{"formula": "reaction Cu(dmap)2* → Cu(CH3N(CH3)CH2C(CH3)O)(dmap)* + H* on Al-terminated θ-CuAl2(001) precovered with 15.9 Al per nm²", "case": "1.83 nm² cell, dmap: 1-dimethylamino-2-propoxide", "xc": "r2SCAN+rVV10//rev-vdW-DF2", "remark": "the same calculation in rev-vdW-DF2 missed its lab check on clean surfaces' barriers", "TS energy vs. gas-phase reactant [eV]": -2.79, "change in apparent activation energy relative to the clean surface, both measured from the gas phase [eV]": 0.45}
{"formula": "elemental ruthenium", "sg": "P63/mmc", "case": "zirconium on a ruthenium site at an I1-type (0001) stacking fault", "xc": "PBEsol on r2SCAN geometries", "remark": "not checked against measurements", "E_seg at the site nearest the fault plane, negative for binding [eV]": -0.375}
{"formula": "ZrI4/hydroxylated α-Al2O3(0001), bridging OH density 15.3 nm⁻²", "case": "non-dissociative adsorption, θ = 0.73 nm⁻²", "xc": "r2SCAN+rVV10", "q_ads (Bader, net) [e]": -0.02, "vacuum-level change caused by the adsorbate [eV]": 2.07}
{"formula": "fluorinated wurtzite ZnO(0001), with 5.6 bridging F per nm²", "case": "surface Zn atom (bonded to 3 O and 2 F; 1.1 Å below the surface's top heavy atom; one of 6 alike)", "xc": "PBEsol ΔSCF on r2SCAN+rVV10 geometries", "remark": "its lab check passed, but had no case like this; the slab has an unscreened polarization field; the slab's own field lowers the top's lines by roughly 0.2 eV against the substrate's", "Zn 2p3/2 relative binding energy (substrate line set to zero) [eV]": 0.39}
{"formula": "F (interstitial) at the Al3Sc/TiN coincidence interface ((111)∥(111), Ti-terminated TiN)", "case": "one solute per 0.87 nm² of interface, lattice-matched at 1:4 surface cells with a 0° twist, mismatch strain of -3.4% and -3.4% taken up by TiN", "xc": "RPBE", "remark": "the same calculation in r2SCAN missed its lab check; an idealized interface, with no sites tried inside the TiN; the conductor would break within itself first", "Rice-Wang strengthening energy per solute atom (positive = strengthening, negative = embrittling), solute remaining on the TiN surface [eV]": -2.79}
{"formula": "gas-phase dissociation Ru(acac)2(CO) → Ru(acac)(CO) + acac", "case": "acac: acetylacetonato", "xc": "ωB97M-V//ωB97X-D3(BJ)", "remark": "not checked against measurements", "bond dissociation energy at 0 K [eV]": 3.71}
{"formula": "wurtzite Al0.67Sc0.33N with B on 8.33% of the cation sites", "case": "(0001) film at 0% biaxial strain, one quasi-random Al28Sc16B4N48 cell", "xc": "r2SCAN+rVV10", "remark": "this method missed its lab check", "electromechanical coupling coefficient k_t² [%]": 13.6}
{"formula": "O interstitial in amorphous In-Ga-Zn-O (In:Ga:Zn = 2:1:1)", "case": "local structure when q = 0: peroxide unit, one O bound to Ga/In/In at 2.05/2.49/2.60 Å, the other to In/In at 2.15/2.21 Å", "xc": "DD-PBE0", "remark": "a learned potential made the glass; not checked against measurements, and a related check on crystals missed; one site in one model; includes a lasting rearrangement of the glass", "(0/-2) transition level below the conduction band [eV]": 1.11, "(0/-2) transition level above the valence band [eV]": 2.05}
{"formula": "β-carborundum", "case": "defect pair of an oxygen-on-carbon substitution and a carbon-on-silicon antisite defect, lowest-energy configuration for each charge state", "xc": "HSE", "remark": "not checked against measurements", "thermodynamic transition level ε(+2/+1) relative to the valence band maximum at a hydrostatic volumetric strain of -1.5% [eV]": 1.309, "thermodynamic transition level ε(+2/+1) relative to the valence band maximum at a hydrostatic volumetric strain of +1.5% [eV]": 1.288, "charge transition level ε(+2/+1) relative to the VBM at -2% biaxial strain in the (001) plane, most favorable defect orientation [eV]": 1.234, "charge transition level ε(+2/+1) relative to the VBM at +2% biaxial strain in the (001) plane, most favorable defect orientation [eV]": 1.132, "defect level E(+2/+1) − E_v in the most stable orientation, uniaxially stressed along [110] to -1% strain [eV]": 1.225, "defect level E(+2/+1) − E_v in the most stable orientation, uniaxially stressed along [110] to +1% strain [eV]": 1.246}
{"formula": "gaseous HfMe3", "xc": "PBE0-D3(BJ)", "Hf-L bond length (L bound through C) [Å]": 2.186, "IAO charge on the central Hf [e]": 1.19, "net atomic charge of the central hafnium atom by Bader partitioning [e]": 1.77}
{"formula": "amorphous InGaZnO4 of low density (5.24 g/cm³)", "case": "O atom (of a hydroxyl; neighbours Zn at 2.03 Å (which has 5 O), In at 2.14 Å (3 O); H at 0.977 Å; 0.98 Å from the defect) at interstitial H (charge -1; as a hydroxyl; nearest metals Zn at 2.5 Å, Ga at 2.5 Å, In at 2.6 Å, In at 2.7 Å and Zn at 3.0 Å)", "xc": "LAK on r2SCAN geometries", "remark": "such values missed their lab check; a learned potential made the glass; metals trap two of the electrons, and in HSE06 such forms are almost never as stable as charge +1; includes a lasting rearrangement of the glass", "¹⁷O quadrupolar coupling constant C_Q [MHz]": -6.38, "η_Q": 0.20}
{"formula": "gas-phase reaction HfCp(OH)3 → HfCp(OH)2 + OH", "xc": "a collision-limit estimate on PBE0-D3(BJ)", "remark": "not checked against measurements", "log10 of the upper limit to the high-pressure-limit rate constant (s⁻¹) at 200 °C": -37.6, "log10 of the upper limit to the high-pressure-limit rate constant (s⁻¹) at 300 °C": -28.1, "log10 of the upper limit to the high-pressure-limit rate constant (s⁻¹) at 400 °C": -21.4}
{"formula": "gaseous Ni(EtCp)2", "case": "name: bis(ethylcyclopentadienyl)nickel", "xc": "binary-encounter-Bethe (BEB) theory on Hartree-Fock orbitals with an ωB97M-V threshold", "remark": "not checked against measurements; Hartree-Fock's electronic state may differ from DFT's", "total ionisation cross section σ_ion for 50 eV electrons [Å²]": 31.7, "total ionisation cross section σ_ion for 70 eV electrons [Å²]": 33.9, "total ionisation cross section σ_ion for 100 eV electrons [Å²]": 33.3, "total ionisation cross section σ_ion for 200 eV electrons [Å²]": 26.9, "total ionisation cross section σ_ion for 500 eV electrons [Å²]": 16.2, "total ionisation cross section σ_ion for 1000 eV electrons [Å²]": 9.93}
{"formula": "free pair of neutral magnesium and germanium atoms", "case": "lowest-lying state found, unrestricted orbitals", "xc": "scalar-relativistic r2SCAN", "net number of unpaired spins at a separation of 0.5 Å": 0.00, "net number of unpaired spins at a separation of 0.6 Å": 2, "net number of unpaired spins at a separation of 0.7 Å": 0.00, "net number of unpaired spins at a separation of 0.8 Å": 0.00, "net number of unpaired spins at a separation of 0.9 Å": 2, "net number of unpaired spins at a separation of 1 Å": 2}
{"formula": "gas-phase reaction ZnCl(OPh) → ZnCl + OPh", "xc": "a collision-limit estimate on PBE0-D3(BJ)", "remark": "not checked against measurements", "log10 of the upper limit to the high-pressure-limit rate constant (s⁻¹) at 200 °C": -11.5, "log10 of the upper limit to the high-pressure-limit rate constant (s⁻¹) at 300 °C": -6.3, "log10 of the upper limit to the high-pressure-limit rate constant (s⁻¹) at 400 °C": -2.6}
{"formula": "the gas-phase reaction Hf(NEt2)4 + H2O → Hf(NEt2)3(OH) + HNEt2", "xc": "PBE0-D3(BJ)", "remark": "not checked against measurements; the reactants first form a complex; the barrier from the reactants' complex may be much higher", "ΔH‡ (298 K), one step, relative to separated reactants [kJ/mol]": -26.5, "activation entropy at 298 K and 1 bar for a single step, relative to separated reactants [J/(mol K)]": -165}